First-principles data

| Formula | Space group | System | Functional | Result |
|---|---|---|---|---|
| monoclinic Cu₂GeS₃ | Cc | (001)-plane biaxial strain: -0.75% | PET-OMat-S (machine-learned potential) | energy relative to the unstrained cell 0.952 meV/atom; mean in-plane stress, positive in tension -1.097 GPa |
| InGaAl₂N₄ (indium gallium aluminum nitride) | I4̄2m | (001)-plane biaxial strain: -1.2% | DFT-r2SCAN | lattice constant a 4.510 Å; lattice constant c 9.190 Å; density 5.232 g/cm³; mean distance to the nearest neighbour 1.936 Å; shortest distance from Al to its first shell of neighbours 1.902 Å; longest distance from Al to its first shell of neighbours 1.902 Å |
| intermetallic NiCu₄Sn | F4̄3m | same cell size and shape as AuCu₄Sn | DFT (LDA) | density of states within about 0.2 eV of the Fermi level 0.597 states/eV per atom |
| intermetallic V₂NiPd₅ | I4/mmm | - | PBEsol+SOC | net magnetic moment 0.3 μB per atom |
| LiSr₂AgSb₂ (lithium strontium silver antimonide) | P6̄m2 | - | MACE-MPA-0 (machine-learned potential) | lowest optical phonon at the zone centre (negative if imaginary) 25.20 cm⁻¹ |
| WSi (tungsten silicide) | P4/nmm | - | DFT-r2SCAN | lattice constant a 3.167 Å; lattice constant c 5.578 Å; density 12.58 g/cm³; mean distance to the nearest neighbour 2.567 Å; shortest distance from Si to its first shell of neighbours 2.567 Å; longest distance from Si to its first shell of neighbours 3.167 Å |
| Hf2Cr3Mn | R-3m | - | AM05 | lowest optical phonon at the zone centre (negative if imaginary) 162.2 cm⁻¹ |
| AgAlB₄ (silver aluminum boride) | Immm | - | PBEsol+D3 | formation energy 0.2 eV per atom |